DFT results

According to DFT (r2SCAN), In on Ga's site next to Mg on Ga's site in beta-Ga2O3 (space group C2/m) has an ε(0/−) − Ev of 0.23 eV.